Calculations on $\mathrm{Va_{In}}$ (q = 0) (next to 4 Sb) in AlInSbAs (P3m1) (calculated in a cell of 36 atoms) with PBEsol+D3(BJ) (remark: doubtful) yield a total spin moment per cell of 0.001 μB and a max. atomic spin moment m$_s$ of 0.000 μB.
Calculations on the (11-20) surface of InB3P2Sb2 (R3m) (5.6 Å film) with DFT (PBE) yield a work function φ of 4.98 eV.